Calculated properties

Calculations on monoclinic RhMnNi2Se8 [C2/m, monoclinic] with rVV10 (remark: not the ground state) yield a bulk modulus of 54 GPa. Calculations on a molybdenum atom occupying a vanadium lattice site in orthorhombic TaVO5 [Pnma, orthorhombic] (1 in 4) with r2SCAN yield a substitution energy of 2.14 eV. Calculations on neutral antisite sulfur on the phosphorus sublattice in a sheet of CaPS3 (40-atom cell) with LDA yield a calculated widest gap near the Fermi level of 1.306 eV and a calculated gap between filled and empty levels of 0.361 eV. Calculations on an ultrathin sheet of monoclinic NpSeO5 [P2_1/m, monoclinic] (1 layer) with rVV10 (remark: doubtful: the cells may be in different spin or electronic states, so their differences needn't come from the stated change) yield an electron affinity of 5.91 eV.